With a search for surface states (r2SCAN), we obtain for Cd2ZnTe3 [Cc] (remark: may differ on a face or cut of like energy) a theoretical energy depth to which empty surface states extend into the bandgap of 0.00 eV, a theoretical energy by which filled surface states extend into the bandgap of 0.00 eV and a theoretical energy range of the band gap covered by surface states of 0.00 eV. Calculations on AgIn₃Sc₄ [No. 123] with DFT-r2SCAN yield a formation energy from the elements of -0.47 eV per atom. Calculations on BaF₅Rh [No. 15] (start: r²SCAN) with GW (G0W0 from r2SCAN) yield a theoretical E_g of 3.74 eV. With DFT-r2SCAN, we obtain for AgCd₂GaS₄(101) [No. 3] a surface formation energy of 0.46 J/m2. With DFT-r2SCAN, we obtain for La27Pt17Sn [P1] an average volume per atom of 28.3 Å3/atom. Calculations on Hf₂K₂O₅ [No. 52] with DFT-r2SCAN yield a theoretical E_g of 5.03 eV. Calculations on Au₂Mg [No. 63] with DFT-r2SCAN yield a modulus of rigidity (G) of 30 GPa and an elastic modulus of 81 GPa. Calculations on Ba8SrZn7As8F8 [I-4m2] with r2SCANh yield an average volume per atom of 22.4 Å3/atom. Calculations on CsN₂Ta(301) [No. 122] with DFT-r2SCAN yield a surface formation energy of 1.60 J/m2. With DFT-r2SCAN, we obtain for GdIn₅Pt₂Sn₂ [No. 139] a density of 9.76 g/cm3, an energy relative to competing phases of 35 meV/atom, an E_coh of 3.92 eV per atom and an electronic density of states at the Fermi level N(E_F) of 0.34 per eV per atom. With r2SCAN+rVV10, we obtain for a neutral Te vacancy in OsSbTe [P21/c] (Te-rich) an E_form of 4.53 eV. Calculations on AlPSZn [No. 160] with the study of doping limits (r2SCAN, against HSE06's band edges) yield an n-type dopability limit below the conduction-band minimum (CBM) of 0.685 eV and a p-type pinning energy relative to the VBM of 0.73 eV. Calculations on GdHf₂N₃ [No. 164] with DFT-r2SCAN yield a compression modulus of 232 GPa. Calculations on AgSc16Mo7O48 [Fmmm] with DFT-r2SCAN yield a total magnetic moment per atom of 0.00 Bohr magnetons per atom. Calculations on Ca₃PbSe₄ [No. 47] with DFT-HSE06 yield a total magnetic moment per atom of 0.00 Bohr magnetons per atom. Calculations on BaSiN2 [Cmce] with the study of doping limits (r2SCAN, against HSE06's band edges) yield an n-type dopability limit below the conduction-band minimum (CBM) of 0.64 eV, a p-type pinning energy relative to the VBM of 0.11 eV and a min(n-type doping limit below CBM, p-type doping limit above VBM) of 0.11 eV.